Simulation summary

r²SCAN-L run on triclinic LiLa4Ti3O12 in #2, neutral lanthanum-on-titanium antisite defect (site 2 of 3), calculated in a cell of 40 atoms finished: density of states within about 0.4 eV of the Fermi energy = 0.164 states/eV per atom, spin polarisation near the Fermi level = 7.39 %, largest on-site spin moment = 0.054 μ_B
DFT-PBEsol run on cubic niobium-tin, titanium replacing niobium, sublattice concentration 1/24 (remark: doubtful: the cells may differ in a second way, such as a distortion that only some of them made, so their differences needn't come from the stated change) finished: density of states within about 0.4 eV of the Fermi energy = 1.170 states/eV per atom
DFT-r2SCAN run on tetragonal W5Ta4 in #139 finished: density of states within about 0.4 eV of the Fermi energy = 0.636 states/eV per atom
DFT-PBEsol run on tetragonal BaV2P2 in #139, chromium replacing vanadium, sublattice concentration 1/10 finished: density of states within about 0.4 eV of the Fermi energy = 0.659 states/eV per atom
DFT-PBEsol run on cubic W3Ru in #223, zirconium replacing tungsten, sublattice concentration 1/24 finished: density of states within about 0.4 eV of the Fermi energy = 0.937 states/eV per atom
DFT-PBEsol run on trigonal Sr3Mg2Au4Ga2 in #164, neutral gallium-on-magnesium antisite defect, calculated in a cell of 33 atoms finished: density of states within about 0.4 eV of the Fermi energy = 0.545 states/eV per atom
DFT-HSE06 run on rhombohedral V2NbTa2C5 in #166, germanium replacing carbon (next to 3 Nb and 3 V), sublattice concentration 1/20 (remark: doubtful: the cells may differ in a second way, such as a distortion that only some of them made, so their differences needn't come from the stated change) finished: density of states within about 0.4 eV of the Fermi energy = 0.247 states/eV per atom
DFT-PBEsol run on tetragonal Sc9ZrIn2 in #123, hafnium replacing scandium (site 1 of 4), sublattice concentration 1/18 finished: density of states within about 0.4 eV of the Fermi energy = 1.352 states/eV per atom